## calcium platinum phosphide Ca2Pt5P2 (#123)
DFT-r2SCAN results
volume-normalised absorption cross-section of a small spherical particle in water over 400–700 nm: 16 μm²/μm³
volume-normalised absorption cross-section of a small spherical particle in water over 700–1350 nm: 3.1 μm²/μm³

## intermetallic AuZnAl (#70)
DFT-r2SCAN results
volume-normalised absorption cross-section of a small spherical particle in water over 400–700 nm: 28 μm²/μm³
volume-normalised absorption cross-section of a small spherical particle in water over 700–1350 nm: 1.5 μm²/μm³

## intermetallic ScRuIrAl (#216)
DFT-r2SCAN results
volume-normalised absorption cross-section of a small spherical particle in water over 400–700 nm: 15 μm²/μm³
volume-normalised absorption cross-section of a small spherical particle in water over 700–1350 nm: 9.9 μm²/μm³

## nickel tin phosphide Ni6Sn2P (#189)
DFT-r2SCAN results
volume-normalised absorption cross-section of a small spherical particle in water over 400–700 nm: 18 μm²/μm³
volume-normalised absorption cross-section of a small spherical particle in water over 700–1350 nm: 3.4 μm²/μm³

## intermetallic CaPd2Sn2 (#129)
DFT-r2SCAN results
volume-normalised absorption cross-section of a small spherical particle in water over 400–700 nm: 37 μm²/μm³
volume-normalised absorption cross-section of a small spherical particle in water over 700–1350 nm: 3.9 μm²/μm³

## LaNi4Zn2 (I4/mmm)
DFT-r2SCAN results
volume-normalised absorption cross-section of a small spherical particle in water over 400–700 nm: 16 μm²/μm³
volume-normalised absorption cross-section of a small spherical particle in water over 700–1350 nm: 3.9 μm²/μm³

## zirconium aluminum silicide Zr4Al11Si (#47)
DFT-r2SCAN results
volume-normalised absorption cross-section of a small spherical particle in water over 400–700 nm: 11 μm²/μm³
volume-normalised absorption cross-section of a small spherical particle in water over 700–1350 nm: 4.3 μm²/μm³

## CoRhZnSn (F-43m)
DFT-r2SCAN results
volume-normalised absorption cross-section of a small spherical particle in water over 400–700 nm: 22 μm²/μm³
volume-normalised absorption cross-section of a small spherical particle in water over 700–1350 nm: 5.4 μm²/μm³

## inverse Heusler Fe2RhSi
DFT-r2SCAN results
volume-normalised absorption cross-section of a small spherical particle in water over 400–700 nm: 14 μm²/μm³
volume-normalised absorption cross-section of a small spherical particle in water over 700–1350 nm: 4.2 μm²/μm³

## intermetallic ScMgSn2 (#123)
DFT-r2SCAN results
volume-normalised absorption cross-section of a small spherical particle in water over 400–700 nm: 17 μm²/μm³
volume-normalised absorption cross-section of a small spherical particle in water over 700–1350 nm: 4.2 μm²/μm³

## La3Rh2IrSn3 (P-62m)
DFT-r2SCAN results
volume-normalised absorption cross-section of a small spherical particle in water over 400–700 nm: 12 μm²/μm³
volume-normalised absorption cross-section of a small spherical particle in water over 700–1350 nm: 5.6 μm²/μm³

## intermetallic Mg8PtAg2 (#12)
DFT-r2SCAN results
volume-normalised absorption cross-section of a small spherical particle in water over 400–700 nm: 14 μm²/μm³
volume-normalised absorption cross-section of a small spherical particle in water over 700–1350 nm: 3.5 μm²/μm³

## intermetallic LaNiAuSn2 (#129)
DFT-r2SCAN results
volume-normalised absorption cross-section of a small spherical particle in water over 400–700 nm: 17 μm²/μm³
volume-normalised absorption cross-section of a small spherical particle in water over 700–1350 nm: 7.1 μm²/μm³

## intermetallic Cu6ZnIn (#25)
DFT-r2SCAN results
volume-normalised absorption cross-section of a small spherical particle in water over 400–700 nm: 29 μm²/μm³
volume-normalised absorption cross-section of a small spherical particle in water over 700–1350 nm: 1.4 μm²/μm³

## intermetallic ScRuPdZn (#47)
DFT-r2SCAN results
volume-normalised absorption cross-section of a small spherical particle in water over 400–700 nm: 12 μm²/μm³
volume-normalised absorption cross-section of a small spherical particle in water over 700–1350 nm: 5.1 μm²/μm³

## ThHg2Cd (Fm-3m)
DFT-r2SCAN results
volume-normalised absorption cross-section of a small spherical particle in water over 400–700 nm: 18 μm²/μm³
volume-normalised absorption cross-section of a small spherical particle in water over 700–1350 nm: 4.9 μm²/μm³